First-principles data

vdW-DF3-opt1 run on Ca3Zn2Ge4 in C2/m finished: density of states N(E) averaged over approximately E_F ± 0.2 eV = 0.209 states/eV per atom
r2SCAN run on orthorhombic Cu2 Ga1 La2 in Immm, no. 71, (100)-oriented surface, d_slab = 6.4 Å finished: density of states N(E) averaged over approximately E_F ± 0.2 eV = 0.745 states/eV per atom
PBEsol run on hexagonal C1 Mo2 Ta1 in P6_3/mmc, no. 194, (11-20)-oriented surface, d_slab = 4.5 Å finished: density of states N(E) averaged over approximately E_F ± 0.2 eV = 1.107 states/eV per atom
r2SCAN run on orthorhombic Al1 Ir1 Ni1 Y2 in Imm2, no. 44 finished: density of states N(E) averaged over approximately E_F ± 0.2 eV = 0.711 states/eV per atom